Within DFT-r2SCAN, Na2Ca4Ni3ScO12 in #5 is found to have a total magnetic moment per atom of 0.0 μ_B/atom.